Computed values

Within rev-vdW-DF2, the band of the antisymmetric N-H stretch of weakly hydrogen-bonded NH2 bonded to Hf and Si (mixed with the N-H stretch of weakly hydrogen-bonded NH bonded to two Si; one mode per cell) at the reacting site after the step N-H* + Hf(NMe2)4 → N-Hf(NMe2)3* + HNMe2 on β-Si<sub>3</sub>N<sub>4</sub>(0001) with 6.0 NH<sub>2</sub>/nm² and 6.0 NH/nm² (1.5 nm² supercell) (remark: such values missed their lab check in r2SCAN+rVV10; the product may have lower forms) is found to have a harmonic frequency ω of 3419 cm-1. Within r2SCAN+rVV10, the band of the twist of CH2 bonded to C and Si (mixed with the rock of CH3 bonded to C; the higher in wavenumber of 2 such; one mode per cell) at the reacting site after the step O-H* + Si(nPr)Cl3 → O-Si(nPr)Cl2* + HCl on hydroxylated m-HfO<sub>2</sub>(-111) surface (OH coverage: 2.3 nm⁻² terminal, 2.3 nm⁻² bridging) (1.3 nm² supercell) (remark: such values missed their lab check in r2SCAN+rVV10; the product may have lower forms) is found to have a harmonic frequency ω of 1241 cm-1 and a harmonic vibrational frequency upon H-to-D isotopic substitution of 1007 cm-1. The band of the Si-N stretch of NH bonded to Ga and Si (mixed with the skeletal bend at Si bonded to three C and N; one mode per cell) at the reacting site after the step N-H* + SiMe3(NMe2) → N-SiMe3* + HNMe2 on GaN(10-10) with NH<sub>2</sub> and H coadsorbed one per site on all first-layer Ga and N atoms respectively (1.0 nm² supercell) was studied in rev-vdW-DF2 (remark: the product may have lower forms), where its harmonic frequency ω equals 868 cm-1. Within PBEsol, the band of the O-H stretch of hydrogen-bonded OH bonded to Si (the highest in wavenumber of 4 such; one mode per cell) at the reacting site before the step Si-O-H* + HfCl4 → Si-O-HfCl3* + HCl (earlier: SiCl4 binds at O-H and loses Cl as HCl, then H2O replaces the grafted group's Cl with OH, releasing HCl (three times)) on α-cristobalite SiO2(101) with 4.9 single silanols per nm² (1.6 nm² cell) (remark: such values missed their lab check in r2SCAN+rVV10) is found to have a harmonic frequency ω of 3359 cm-1.